Mg8Sn2Se5STe4 (space group No. 6) by SevenNet-0 (machine-learned potential) → excess enthalpy over a mechanical mixture of R3m Mg4SnS3Te2 and R3m Mg4SnSe3Te2 0.124 meV atom⁻¹
Mg4SnSeS2Te2 (space group Pm) by WC (remark: doubtful: it includes the strain energy of another functional's geometry) → excess enthalpy over a mechanical mixture of R3m Mg4SnS3Te2 and R3m Mg4SnSe3Te2 1.817 meV atom⁻¹